Calculations on KF₂ (I4/mmm, #139) with DFT (r2SCAN) yield a ρ of 2.625 g cm⁻³, a ⟨d_NN⟩ of 2.210 angstrom, a unit cell dimension a of 3.637 angstrom, a unit-cell parameter c of 7.375 angstrom and an average distance from the K site to its 2 nearest neighbors of 2.707 angstrom.